Simulation summary

Ru2GaAl [P4/mmm]
functional: PBEsol
frequency of the lowest Γ-point optical mode (negative values denote imaginary frequencies): 147.0 cm^-1